First-principles data

Ag₂PbBr₄ (1 1 0) surface (space group C2/m), t_film = 12.7 Å by SG4 -> ionization energy 6.0 eV